First-principles data

r²SCAN run on ZrMnSi(013) surface in #62 finished: surface energy = 2.1 J/m^2
r²SCAN run on Hf2Ga(001) surface in #140 finished: surface energy = 2.1 J/m^2